Simulation summary

Q: What does GGA-PBEsol give for a (010) slab of monoclinic HfO$_2$ (10.3 Å film)?
A: The electron affinity χ is 1.86 eV.
Experimentally, HfO2 (phase not stated) has an electron affinity of 2.7 eV.

Q: What does GGA-PBEsol give for the neutral point defect $\mathrm{Vac_{In}}$ (site 1 of 2) in ordered In$_{0.5}$Ga$_{0.5}$N [#156] (32-atom cell)?
A: The average outward movement of the atoms coordinating the defect site is 0.092 angstrom and the greatest distance moved by any host atom is 0.095 angstrom.